{"formula": "VB", "sg": "Fm-3m", "experiment": "VB (Cmcm): band gap 0 eV (metallic, no gap)", "xc": "LDA", "calculated bandgap energy [eV]": 0.0}
{"formula": "ordered Hf0.5Ti0.5O2", "sg": "P-42_1m, tetragonal", "case": "Pd replacing Hf, 1 in 4", "experiment": "Hf0.5Ti0.5O2 (orthorhombic, Pbcn): optical gap 3.42 eV (film, annealed, indirect allowed transition, XPS Hf:Ti 0.38:0.62, optical absorption)", "xc": "RPBE", "calculated max. energy gap near EF [eV]": 0.676, "calculated energy gap between occupied and unoccupied states [eV]": 0.676}
{"formula": "open-framework Si (Si24)", "sg": "Cmcm", "case": "(001) surface, 6.4 Å film, hydrogen-capped", "xc": "PBE", "IP [eV]": 4.5}
{"formula": "AgInBi", "sg": "Imm2, orthorhombic", "case": "(100)-oriented surface, 4.8 Å film", "xc": "r²SCAN", "density of electronic states g(E) within roughly 0.2 eV on either side of the Fermi level [states/eV per atom]": 0.298}
{"formula": "ScZr4AlN2", "sg": "P-6m2", "xc": "PBEsol", "heat of formation [eV atom⁻¹]": -1.1}
{"formula": "CrFeTe2", "sg": "P-3m1, trigonal", "xc": "PBEsol", "unit-cell edge length a [angstrom]": 4.001, "c-axis length [angstrom]": 5.329, "ρ [g/cm^3]": 8.161, "avg. NN distance rNN [angstrom]": 2.623, "shortest interatomic distance d_min [angstrom]": 2.609}
{"formula": "ordered Hf0.5Zr0.5", "case": "thin (11-20)-oriented layer, about 8 Å thick, with Ga for the outermost Hf", "xc": "r²SCAN", "calculated bandgap energy [eV]": 0.0}
{"formula": "ZrSi2-type hafnium disilicide", "case": "neutral Hf-on-Si antisite (next to 6 Hf and 2 Si), 30-atom cell, Si-rich", "xc": "TPSS", "remark": "doubtful: it includes the strain energy of another functional's geometry", "formation energy E_f [eV]": 3.2}
{"formula": "ordered W0.5Mo0.5Te2", "sg": "P2_1/m, monoclinic", "case": "Sb replacing Te (site 1 of 4), 12.5% Sb", "xc": "SCAN", "density of electronic states g(E) within roughly 0.4 eV on either side of the Fermi level [states/eV per atom]": 0.295}
{"formula": "ordered W0.75Mo0.25Si2", "sg": "Immm, orthorhombic", "case": "(010)-oriented surface, 11.8 Å film", "xc": "PBEsol", "work function [eV]": 4.5}
{"formula": "BiSbSe2Te", "sg": "C2/m", "case": "sheet, 1 layer", "xc": "SevenNet-0+D3(BJ) (machine-learned potential)", "energy of cleavage [J/m^2]": 0.5}
{"formula": "tellurium", "sg": "P3_121, trigonal", "case": "substitutional As dopant, 1 in 27", "xc": "PBE", "remark": "doubtful: the k-mesh, or the interpolation on it, may be too coarse", "unit-cell edge length a [angstrom]": 4.567, "c-axis length [angstrom]": 5.931, "relative variation of the volume per atom [%]": -1.836}
{"formula": "InGaAlP3", "sg": "Cm, monoclinic", "xc": "HSE06", "calculated bandgap energy [eV]": 2.3}
{"formula": "MgHg2S2Se", "sg": "P3m1", "case": "(11-20) surface, 8.4 Å film", "xc": "PBE+D3(BJ)", "IP [eV]": 5.7}
{"formula": "MoAl5", "sg": "P6_322, hexagonal", "case": "(10-10)-oriented surface, 4.2 Å film", "xc": "LDA", "remark": "doubtful: it includes the strain energy of another functional's geometry", "surface energy [J/m^2]": 2.1}
{"formula": "YAuPb", "sg": "F-43m", "case": "(110) surface, 11.9 Å film", "xc": "PBEsol", "density of electronic states g(E) within roughly 0.2 eV on either side of the Fermi level [states/eV per atom]": 0.457}
{"formula": "VO2", "case": "(100) film, about 11 Å thick", "xc": "HSE06+D3(BJ)-ATM", "largest single-site spin moment (m_max) [Bohr magnetons]": 1.068}
{"formula": "SnSi2S6", "sg": "C2, monoclinic", "xc": "PBEsol", "effective mass of electrons [m_e]": 0.45}
{"formula": "TiTeSe", "case": "free-standing 2D crystal", "xc": "LDA", "density of electronic states g(E) within roughly 0.4 eV on either side of the Fermi level [states/eV per atom]": 0.447}
{"formula": "A15 trivanadium silicide", "sg": "Pm-3n, cubic", "case": "Hf replacing vanadium, 1 in 24", "xc": "r²SCAN", "unit-cell edge length a [angstrom]": 4.714, "mean distance between the dopant and its 14 nearest neighbours [angstrom]": 2.803, "relative variation of the volume per atom [%]": 2.056}
{"formula": "ordered Sn0.5Ge0.25Si0.25", "sg": "R3m, rhombohedral", "case": "(11-20)-oriented surface, 8.6 Å film, hydrogen-capped", "xc": "HSE06", "calculated minimum direct band gap [eV]": 1.716}
{"formula": "HfVSi4", "sg": "Amm2, orthorhombic", "case": "(010)-oriented surface, 5.3 Å film", "xc": "PBE", "density of electronic states g(E) within roughly 0.2 eV on either side of the Fermi level [states/eV per atom]": 0.742}
{"formula": "BaPbTi2O6", "sg": "P4mm, tetragonal", "case": "neutral Pb interstitial, 30-atom cell, from the pure elements", "xc": "rVV10", "remark": "doubtful: it includes the strain energy of another functional's geometry", "formation energy E_f [eV]": 8.7}
{"formula": "Y2Sc2InN5", "sg": "I4/mmm, tetragonal", "xc": "HSE06", "calculated max. energy gap near EF [eV]": 1.279, "calculated energy gap between occupied and unoccupied states [eV]": 1.279}